Computed values

- Al2GaInO8Zn2 (#8): PBEsol+D3(BJ) (remark: doubtful: it includes the strain energy of another functional's geometry) energy of mixing from Zn2InAl3O8 and Zn2InGa3O8 in the Cm structure 16.04 meV/atom